Calculated properties

| formula | space group | case | theory | remark | result | measured |
|---|---|---|---|---|---|---|
| (321̄) Al₅Ir₃Os₅Fe₂Ta₂ZrHf₂ surface | C2, monoclinic | spin-unpolarized | r²SCAN | may be polar | surface energy 2.8 J/m2 | - |
| Ba₆V₁₂O₃₇ | P1, triclinic | - | r²SCAN | - | bulk modulus 54 GPa | - |
| CuAl3PN5 | P21 | (001) surface | r2SCAN+rVV10 | - | surface energy 2.4 J/m2 | - |
| Bi₄Ta₃₂Hf₂NaCs | P4mm, tetragonal | - | r2SCAN+rVV10 | - | net moment 0.0 μB/atom | - |
| Y₂C₂Te | Cmcm, orthorhombic | - | r2SCAN+rVV10 | - | density 5.57 g/cm³; energy above competing phases -64 meV/atom; cohesive energy 6.30 eV/atom; states at Fermi level 0.36 per eV per atom | - |
| AgIrO3 | F-43m | - | r²SCAN | - | density 9.05 g/cm³; energy above competing phases 23 meV/atom; cohesive energy 4.30 eV/atom; states at Fermi level 0.37 per eV per atom | - |
| vanadium tetrafluoride (VF₄) | Pmna, orthorhombic | - | r2SCAN+U+rVV10 | - | shear modulus 22 GPa; Young's modulus 53 GPa | - |
| Al₁₆Sb₁₉ | R3, rhombohedral | - | HSE | - | theoretical band gap 1.2 eV | - |
| FeZrP | P6̄2m, hexagonal | spin-unpolarized | r²SCAN | - | volume 14 Å³/atom | - |
| Ca3GeS4 | Pmn21 | P on S's site | the study of a defect (r2SCAN, against HSE06's band edges, with one trapped carrier's self-interaction removed) | - | defect's formation energy in mid-gap, under the growth that favours it 0.99 eV | - |
| IrNiCa | Imma, orthorhombic | - | GGA-PBEsol | - | energy of formation -0.4 eV/atom | - |
| NaY3Sc4Si3Te | P4/nmm | - | r²SCAN | the magnetic order is undecided | largest atomic moment 0.34 μB; magnetisation 0.13 T; size of the spin polarisation at Fermi level 41 %; lead of parallel spins over the best other order 0.0 meV per magnetic atom | - |
| (0001) Lu₂Cu₂O₃HSeS surface | R3̄m, rhombohedral | - | r2SCAN+D4 | - | surface energy 0.2 J/m2 | - |
| Ir₈K₂₄O₃₃ | Fmm2, orthorhombic | species: O2, start: crystal | r2SCANh | the crystal is unstable | energy to give off O2 0.38 eV per molecule | - |
| (001) PtSiSb surface | Pbca, orthorhombic | - | r²SCAN | - | surface energy 1.0 J/m2 | - |
| Ti2VO5 | C2/c | (10-1) surface | r2SCAN+U | - | adsorption energy of H on an anion -0.41 eV | - |
| (201̄) V₇NbGaGd₇O₃₂ surface | Cm, monoclinic | - | r²SCAN | - | surface energy 0.6 J/m2 | - |
| ThAl₂CaO₆ | Pmn2₁, orthorhombic | - | r²SCAN | - | density 6.69 g/cm³; energy above competing phases 28 meV/atom; cohesive energy 6.78 eV/atom | - |
| Hf₄ScC₄N | I4/mmm, tetragonal | dilute Cu solute | r²SCAN | - | heat of solution of Cu 1.56 eV; heat of solution of Cu at saturation 1.88 eV; change of volume by one atom of Cu 10.8 Å³; excess of the heat at saturation over that from the element 0.32 eV | - |
| CaMgMo6S8 | P1 | - | r²SCAN | - | energy of formation -1.1 eV/atom | - |
| SnHf₂ | C2/m, monoclinic | - | r²SCAN | - | net moment 0.0 μB/atom | - |
| gallium(II) telluride (GaTe) | R3m, rhombohedral | - | r²SCAN | - | electronic permittivity by r2SCAN 7.93 | GaTe (C2/m): electronic permittivity 6.2 |
| (112) NbSc₄Ge₃ surface | I4/mcm, tetragonal | - | DFT-LDA | - | surface energy 1.8 J/m2 | - |
| ZnLaPO | P4/nmm, tetragonal | - | r2SCAN+rVV10 | - | density 5.84 g/cm³; energy above competing phases -113 meV/atom; cohesive energy 5.19 eV/atom | - |